First-principles data

Q: What does r²SCAN give for HoTaB₄ (P6/mmm, No. 191) (remark: 4f levels left out)?
A: The calculated bandgap is 0.0 eV.